DFT results

DFT-HSE06 gives Re substituting for Si (ReSi) in zinc-blende SiGe (an ordered alloy, charge +1, spin 1, about Td symmetry, nucleus: Si with 4 Ge at 2.40 Å, 7.85 Å from the atom with the most spin, mean of 12 alike) (remark: a mean over unlike nuclei or directions) a Voronoi atomic spin population ρ of 0.000 electrons. r²SCAN on HSE06 geometries predicts that a Li–Sc defect pair (Li_i–Sc_Hf) in monoclinic HfO2 (P2_1/c, #14) (charge +1, spin 1/2, about C1 symmetry, nucleus: Hf with 7 O at 2.04 to 2.21 Å, 2.21 Å from the atom with the most spin) has a Voronoi atomic spin population ρ of -0.013 electrons. DD-PBE0 on HSE06 geometries predicts that a Nb–Cl defect pair (NbZr–ClO) in m-ZrO2 (charge 0, spin 1, on the O site with 3 Zr at a mean 2.09 Å, about C1 symmetry, nucleus: Zr with 6 O at 2.04 to 2.26 Å and 1 Cl at 2.62 Å, 3.6 Å from the atom with the most spin) has a Voronoi atomic spin population ρ of 0.006 electrons. PBEsol on HSE06 geometries gives a N–N defect pair (NO–NO) in cassiterite (SnO2) (charge +1, spin 1/2, about C1 symmetry, nucleus: Sn with 5 O at 2.05 to 2.07 Å and 1 N at 2.23 Å, 3.24 Å from the atom with the most spin) (remark: this charge is never the stable one) a Voronoi atomic spin population ρ of 0.031 electrons. PBEsol on HSE06 geometries predicts that Al on Zr's site next to La on Hf's site in HfZrO4 (Pc) (polar orthorhombic phase, Hf and Zr in alternate (001) planes, charge -1, spin 1/2, about C1 symmetry, nucleus: Hf with 7 O at 2.05 to 2.27 Å, 2.11 Å from the atom with the most spin) (remark: this charge is never the stable one) has a Voronoi atomic spin population ρ of -0.011 electrons. DFT-HSE06 predicts that a Ti–Mg defect pair (TiSi–MgSi) in 4H-SiC (4H polytype, charge -1, spin 1/2, on the quasi-cubic site of Si and the quasi-cubic site of Si, about C1 symmetry, nucleus: Ti with 4 C at 1.92 to 2.03 Å, part of the defect, 4.97 Å from the atom with the most spin) has a Voronoi atomic spin population ρ of 0.036 electrons and an atomic d spin population ρ_d (PAW sphere) of 0.037 electrons. r²SCAN on HSE06 geometries gives a Si–Ca defect pair (SiAl–CaAl) in α-Al2O3 (R-3c, #167) (charge +1, spin 1/2, about C1 symmetry, nucleus: Si with 6 O at 1.80 to 1.84 Å, part of the defect, 5.28 Å from the atom with the most spin) a Voronoi atomic spin population ρ of 0.000 electrons. DD-PBE0 on HSE06 geometries gives Rh substituting for Ti (RhTi) in tetragonal SrTiO3 (charge 0, spin 1/2, about C1 symmetry, nucleus: Ti with 6 O at 1.87 to 2.04 Å, 3.95 Å from the atom with the most spin) (remark: some of the distortion may be the host's own) a Voronoi atomic spin population ρ of -0.003 electrons.